| compound | symmetry | case | theory | result |
|---|---|---|---|---|
| Hf1 S1 Se1 | Cm, no. 8 | atomically thin sheet, 2L | PBE+D3(BJ) | average nearest-neighbor distance 2.576 Å; vertical distance between the top and bottom atoms 9.229 Å; average interlayer spacing 5.984 Å |
| tantalum tin selenide (TaSnSe4) | C2/m, no. 12 | atomically thin sheet, 1 monolayer | PBE+D3(BJ) | average nearest-neighbor distance 2.640 Å; vertical distance between the top and bottom atoms 3.457 Å; lattice parameter a 3.619 Å; length of lattice vector b 12.98 Å |
| cadmium metastannate | - | (0001)-oriented film, film thickness ~15 Å, plane indexed on the ordered lattice, Mg replacing the outermost Cd atoms | DFT (LDA) | average nearest-neighbor distance 2.038 Å; vertical distance between the top and bottom atoms 12.50 Å; nearest-neighbour distance from a substitution site to the rest of the slab 1.911 Å |
| CoCuSn intermetallic | P63/mmc, no. 194 | (11-20) face, 8.5 Å thick film | DFT-PBEsol | average nearest-neighbor distance 2.535 Å; extent of the slab's atomic coordinates along the surface normal 7.168 Å; shortest nearest-neighbor distance 2.453 Å |
| ZrTiO4 | P2/c | (001) surface, 7.6 Å film | DFT-PBEsol | average nearest-neighbor distance 1.923 Å; extent of the slab's atomic coordinates along the surface normal 6.067 Å; shortest nearest-neighbor distance 1.794 Å |
| m-hafnia (0 0 1) surface | - | 7.9 Å thick film | DFT-PBE | average nearest-neighbor distance 1.998 Å; extent of the slab's atomic coordinates along the surface normal 7.284 Å; shortest nearest-neighbor distance 1.975 Å |
| platinum palladium silicide (PtPdSi2) | Pmn21, no. 31 | (1 0 0) face, 3.6 Å thick film | DFT-PBEsol | average nearest-neighbor distance 2.409 Å; extent of the slab's atomic coordinates along the surface normal 2.575 Å; shortest nearest-neighbor distance 2.409 Å |
| Hf4PtCd intermetallic | - | (100)-oriented film, thickness ≈ 12 Å, indexed as {001} in the underlying tetragonal cell, Zr substituted for the outermost Hf | DFT-PBE | average nearest-neighbor distance 2.877 Å; vertical distance between the top and bottom atoms 9.476 Å; nearest-neighbour distance from a substitution site to the rest of the slab 2.946 Å |